Within r²SCAN+D4, Al5As7In2 [I-4m2] (remark: doubtful: it includes the strain energy of another functional's geometry) is found to have a ΔHf of -0.53 eV per atom.
Within HSE06, FrCs2I3Cl6 [C2/m] is found to have a ΔHf of -1.20 eV per atom.
Within r²SCAN+D3(BJ), FH2K2Na [Cm] (remark: doubtful: it includes the strain energy of another functional's geometry) is found to have a mixing enthalpy with respect to P-3m1 K3H2F and P-3m1 Na3H2F of 38.27 meV atom⁻¹.
B2BaO6Pb [R-3] ((10-10)-plane biaxial strain: +3%, cell clamped out of plane) was studied in SCAN, where its calculated VBM–CBM gap equals 2.03 eV.
Within N12, Co2Fe3 [C2/m] (-1.2% biaxial strain parallel to (001)) is found to have a density of states N(E) averaged over approximately EF ± 0.2 eV of 0.896 states/eV per atom, a spin polarization near the Fermi level of -58.95 %, a max. atomic spin moment ms of 2.486 μ_B, a strain energy of 4.252 meV atom⁻¹ and a mean in-plane stress (negative in compression) of -4.885 GPa.
Within LDA, Cu3Al [Imm2] (on the lattice of Ag3Al) is found to have a density of states N(E) averaged over approximately EF ± 0.2 eV of 0.358 states/eV per atom and a mean magnitude of the group velocity on the Fermi surface of 8.607 10⁵ m/s.
CsRb2InBr3Cl [Pm] was studied in HSE06, where its mixing enthalpy with respect to P2/m CsRb2InBr4 and P2/m CsRb2InCl4 equals 4.224 meV atom⁻¹.
Cu4K4S3Se [Imm2] was studied in PET-OMAD-S+D3(BJ) (machine-learned potential), where its lowest optical phonon frequency at Γ (imaginary shown as negative) equals 67.62 cm-1.
Within PBEsol+DMFT, GaV [Cmcm] is found to have a largest long-lived d-shell local moment in the paramagnetic state of 0.286 μ_B, a maximum short-time (τ = 0) d-shell moment of 1.950 μ_B and a mass enhancement m*/m of 1.372.
GaLaSe2 [P21] (+2% biaxial strain parallel to (001)) was studied in LDA, where its strain energy equals 7.266 meV atom⁻¹ and its mean in-plane stress (negative in compression) equals 2.485 GPa.
Cl2CoO2Sr2 [I4/mmm] was studied in HSE06, where its average volume per atom equals 18.0 Å^3/atom.
AuGaSe2 [P42/m] was studied in r2SCAN, where its calculated VBM–CBM gap equals 2.46 eV.